Calculated properties

Formula	Symmetry	System	Method	Remark	Result
skippenite (Bi2Se2Te)	R-3m	Mo substituting for Bi, 1 in 14	mTASK	-	net spin magnetisation per cell 3.005 μ_B; maximum spin magnetic moment on a single atom 2.708 μ_B
B35 FeGe	-	niobium-for-germanium substitution (site 2 of 2), 1-in-18 replacement	r2SCAN meta-GGA	-	average DOS within approximately ±0.4 eV of the Fermi level 0.536 states/eV per atom; spin polarisation of the electronic states near the Fermi level -7.93 %; net spin magnetisation per cell 39.79 μ_B; maximum spin magnetic moment on a single atom 2.424 μ_B
Ba3In3Ga2	P63/mmc	neutral gallium monovacancy, 32-atom supercell, elemental reference states	HSE06 hybrid DFT	doubtful: it includes the strain energy of another functional's geometry	E_f 1.14 eV
inverse perovskite La3InO	-	neutral oxygen monovacancy, 40-atom supercell, elemental reference states	r2SCAN meta-GGA	-	E_f 7.32 eV
Ti3Zn2N	P4132	(001) surface, 6.8 Å film	HISS	-	E_vac − EF 3.72 eV
TiNbSi4	C2/m	tungsten-for-niobium substitution, W doping level: 25%	OFR2	-	average DOS within approximately ±0.4 eV of the Fermi level 0.419 states/eV per atom
Nb2PtSi2	C2/m	gold-for-platinum substitution, 1-in-6 replacement	GAM	-	average DOS within approximately ±0.4 eV of the Fermi level 0.436 states/eV per atom
TiZr8	P6/mmm	-	GGA-PBEsol	-	cell volume per atom 21.5 Å^3/atom
W2TiSiC4	P3m1	-	r2SCAN meta-GGA	-	average DOS within approximately ±0.2 eV of the Fermi level 0.463 states/eV per atom
CsIF	I4/mmm	(110) surface, 6.2 Å film	PBEsol+D3	-	electron affinity χ 2.89 eV
C14 Laves phase TaCo2	-	scandium-for-tantalum substitution, 1-in-12 replacement	r²SCAN+rVV10	-	average DOS within approximately ±0.4 eV of the Fermi level 1.173 states/eV per atom; spin polarisation of the electronic states near the Fermi level -16.57 %; net spin magnetisation per cell 36.03 μ_B; maximum spin magnetic moment on a single atom 1.673 μ_B
AsP	P3m1	two-dimensional structure, 2L	v2-sregTM	doubtful	valence band maximum below the vacuum level 5.87 eV
MoN	P63/mmc	silver-for-molybdenum substitution (site 2 of 2), 1-in-16 replacement	MACE-MPA-0 (machine-learned potential)	-	energy of substitution 4.18 eV
CsPdCl3	Ibam	(010) surface, film thickness 13.6 Å	TASK	-	calculated minimum direct energy gap 1.965 eV
Y2GeO5	C2/c	Cu substituting for Ge, 1 in 4	GGA-PBEsol	-	calculated largest spacing between adjacent energy levels near the Fermi level 3.070 eV; calculated energy gap between occupied and unoccupied states 0.383 eV
Zn2CuAg12	Immm	-	r²SCAN+rVV10	doubtful: it includes the strain energy of another functional's geometry	formation enthalpy 0.02 eV atom⁻¹
WNi5PtCu5	Cm	-	SevenNet-l3i5 (machine-learned potential)	-	aggregate shear-wave velocity VS 2.258 km/s; elastic Debye temperature θD 329.6 K
Rb2K2CdP2	R-3m	(11-20) surface, film thickness 5.8 Å	r²SCAN+D3(BJ)	-	electron affinity χ 1.15 eV
BaAu2GeS2Se2	P21212	-	DD-r²SCANH	-	strong-absorption onset (α = 10 μm⁻¹) 3.203 eV; optical reflectance for 589 nm light 21.33 %; index of refraction n for 589 nm light 2.716; extinction coefficient at 589 nm 0.016; index of refraction n for 193 nm light 2.369; extinction coefficient at 193 nm 1.748
Pt2CuAl	P4/mmm	antimony-for-copper substitution, 1-in-8 replacement	optB88-vdW	-	average DOS within approximately ±0.4 eV of the Fermi level 0.281 states/eV per atom
Sc2TeSe	R-3m	-	PET-OMAD-S (machine-learned potential)	-	single-crystal elastic constant C44 61.94 GPa; Poisson's ratio from the Hill-averaged bulk and shear moduli 0.266; longitudinal wave speed cL in a polycrystal 4.882 km/s; aggregate shear-wave velocity VS 2.758 km/s; elastic Debye temperature θD 326.1 K
Cs4RuO4	C2/m	-	HSE06 hybrid DFT	-	shortest interatomic distance 1.882 Å
Ti3Pt2Ni	P21/m	-	r2SCAN meta-GGA	doubtful: it relaxed to a cell whose proportions differ from the given one's by over 8%	cell volume per atom 15.2 Å^3/atom
BeCN2	I-4m2	-	GGA-PBEsol	doubtful	reciprocal of the direction-averaged inverse hole effective mass 0.748 m_0